DFT results

HfIn2O5 (Cmcm, #63)
functional: MACE-MPA-0+D3(BJ) (machine-learned potential)
bulk modulus: 147 GPa

moganite (silicon dioxide), Li at the Si position (site 2 of 2), 1 of 18 replaced
functional: DD-RSH-CAM
remark: doubtful
calculated maximum bandgap in the neighbourhood of the Fermi energy: 4.484 eV
expt.: undoped SiO2 (phase not stated): band gap = 9.0 eV (indirect)

Sn3MgO4, 2D sheet
functional: HSEsol
remark: doubtful
EA: 2.22 eV

(110) LaN2 surface (Fm-3m, #225), 8.1 Å thick
functional: DFT-LDA
remark: doubtful: the cells may differ in a second way, such as a distortion that only some of them made, so their differences needn't come from the stated change
work function: 2.08 eV

SnPb2MgS4 (P-1, #2), Zn at the Mg position, 1 of 4 replaced
functional: DFT (PBEsol)
ΔE_sub: 1.89 eV

Fe2B2O5 (iron pyroborate) (P-1, #2), neutral antisite Fe on the B sublattice (site 1 of 2), supercell of 36 atoms
functional: HISS
total spin moment ms of the cell: 37 μB
max. atomic spin moment ms: 4.014 μB

AlGaS2Se (Cm, #8), Pb at the Al position, 1 of 6 replaced
functional: r2SCAN meta-GGA
total spin moment ms of the cell: 1 μB
max. atomic spin moment ms: 0.224 μB

WTaSe2Te2 (P3m1, #156), As at the Se position (site 2 of 4), 1 of 12 replaced
functional: r2SCAN+rVV10
ΔE_sub: 1.70 eV

Cr5Fe3 (Cmmm), (010) surface, 9.9 Å film
functional: r2SCAN meta-GGA
remark: doubtful
⟨dNN⟩: 2.430 angstrom
film thickness (nucleus to nucleus): 8.472 angstrom
closest atom–atom distance: 2.350 angstrom

(100) PtFe2Ta surface (I-4m2, #119), 7.4 Å thick
functional: HSE06 hybrid DFT
magnetic moment per atom: 1.28 μB/atom

GaBAs2 (P3m1, #156)
functional: HSE06 hybrid DFT
calculated band gap: 0.72 eV

Pt2CoIrLa6 (R3, #146), neutral antisite La on the Pt sublattice (next to 1 Ir and 6 La), supercell of 30 atoms
functional: SG4
D(E) averaged from about 0.4 eV below to about 0.4 eV above EF: 0.932 states/eV per atom

Li2ScRhO4 (P2/m)
functional: PBEsol+SOC
calculated maximum bandgap in the neighbourhood of the Fermi energy: 1.291 eV
calculated HOMO-LUMO energy gap ΔEHL: 1.291 eV

(010) AcCN2F surface (P21/m, #11), 8.2 Å thick
functional: mBEEF
EA: 1.26 eV

(11-20) NiCo surface (P-6m2, #187), 3.7 Å thick
functional: DFT (PBEsol)
⟨dNN⟩: 2.321 angstrom
film thickness (nucleus to nucleus): 2.322 angstrom
closest atom–atom distance: 2.247 angstrom

BeMgSi2As4 (I-4, #82), neutral vacant Si site (site 2 of 2), relative to the pure elements, supercell of 64 atoms
functional: HSE06 hybrid DFT
remark: doubtful: it includes the strain energy of another functional's geometry
formation energy E_f: 4.38 eV

Ca4H3F5 (P-43m)
functional: PBEsol+D3
remark: doubtful
average electron effective mass: 1.52 m_0

(010) Mn2Ca2P2N surface (C2/m, #12), 9.2 Å thick
functional: MACE-MPA-0 (machine-learned potential)
specific surface energy: 1.30 J m-2

Pd6ScSb (P4/mmm, #123), neutral O interstitial, supercell of 32 atoms
functional: r2SCAN+D3(BJ)-ATM
D(E) averaged from about 0.4 eV below to about 0.4 eV above EF: 0.399 states/eV per atom

ordered CdS0.6Se0.4 (Immm, #71), neutral vacant S site (site 1 of 2), supercell of 30 atoms
functional: HSE06 hybrid DFT
calculated maximum bandgap in the neighbourhood of the Fermi energy: 0.638 eV
calculated HOMO-LUMO energy gap ΔEHL: 0.000 eV

VNbCa3O8 (Cm, #8)
functional: DFT (PBEsol)
calculated band gap: 3.50 eV

rutile MgF2 (P42/mnm), (110) surface, 16.4 Å film
functional: AM05
specific surface energy: 0.68 J m-2

ZnSn3Mg2O6 (Pm, #6), neutral vacant Mg site (site 1 of 2), relative to the pure elements, supercell of 24 atoms
functional: r2SCAN+D3(BJ)
formation energy E_f: 6.25 eV

Ga12NiLu4 (Im-3m, #229)
functional: r2SCAN meta-GGA
lattice constant a: 8.390 angstrom

(010) Sn4CuNiCa2 surface (Amm2, #38), 6.5 Å thick
functional: DFT (PBEsol)
work function: 3.80 eV

(010) Ba2N2F surface (C2/c, #15), 6.2 Å thick
functional: r2SCAN meta-GGA
work function: 1.45 eV

Sc7Ge2Te2 (Imm2, #44), neutral antisite Te on the Ge sublattice, supercell of 33 atoms
functional: r2SCAN meta-GGA
average outward relaxation of the first-neighbor shell around the defect: 0.086 angstrom
maximum host-atom displacement: 0.144 angstrom

MnFe2Si (Fm-3m), Co substituting for Fe, 1 in 16
functional: WC
D(E) averaged from about 0.4 eV below to about 0.4 eV above EF: 0.784 states/eV per atom
near-EF spin polarization: 83.74 %
total spin moment ms of the cell: 25.01 μB
max. atomic spin moment ms: 2.411 μB

Zr8Cu (I4/mmm)
functional: DFT (PBEsol)
D(E) averaged from about 0.2 eV below to about 0.2 eV above EF: 1.307 states/eV per atom
modulus of rigidity (Hill average): 21.34 GPa
polycrystalline Young's modulus (Hill): 59.69 GPa
stiffness matrix element C11: 132.8 GPa
stiffness matrix element C12: 82.71 GPa
stiffness matrix element C13: 87.30 GPa

(010) Cd2MgSe3 surface (Imm2, #44), 19.2 Å thick
functional: HSE06 hybrid DFT
VBM depth below vacuum: 6.56 eV

Ga5Al3P8 (Cm), neutral P vacancy (site 5 of 8), 32-atom cell
functional: DFT (PBEsol)
remark: doubtful
total spin moment ms of the cell: 0.092 μB
max. atomic spin moment ms: 0.013 μB

ordered Sn0.5Ge0.5S0.5Te0.5 (Pm, #6), 2D sheet, number of layers: 2
functional: HSE06 hybrid DFT
calculated min. direct gap: 1.009 eV
hole conductivity effective mass (directional harmonic mean): 0.198 m_0